Calculated properties

With r2SCAN, we obtain for the neutral Rh_In defect in rhombohedral InRhSrZn in R3m (32 atoms per supercell, pure elements as reference) a defect formation enthalpy ΔHf of 0.72 eV.
Calculations on orthorhombic Ga₂STe₂ in Imm2 with HSE06 yield a theoretical Eg of 2.39 eV.
Calculations on FeCoPt2 in I4/mmm with r2SCAN yield a unit-cell parameter a of 3.830 angstrom and a lattice constant c of 7.447 angstrom.
With r2SCAN+D3(BJ), we obtain for monoclinic Pt₂SSe₃ in P2₁/m a density of states N(E) averaged over approximately EF ± 0.4 eV of 0.152 states/eV per atom.
With r2SCAN, we obtain for the (100) surface of beta-MoGe2 in I4/mmm (9.9 Å film) a density of states N(E) averaged over approximately EF ± 0.2 eV of 0.566 states/eV per atom.
Calculations on a neutral H interstitial in LaRh2P2 in P3221 (30-atom cell, from the pure elements) with r2SCAN+SOC (remark: doubtful: it includes the strain energy of another functional's geometry) yield a defect formation enthalpy ΔHf of 0.58 eV.
Calculations on cubic Fe₃W in Pm3̄m with EAM (force field) yield a V/N of 12.2 A^3/atom.
With HSE06+D3(BJ), we obtain for a neutral Se vacancy (site 3 of 3) in HfSn2Se6 in P-3m1 (36-atom cell, from the pure elements) (remark: doubtful: it includes the strain energy of another functional's geometry) a defect formation enthalpy ΔHf of 1.82 eV.